Calculated properties

Task: estimate the PBEsol result for Mo3WC4 (space group Cm).
Answer: mean distance from W to its 5 nearest neighbours 2.122 Å and mean distance from Mo to its 5 nearest neighbours 2.130 Å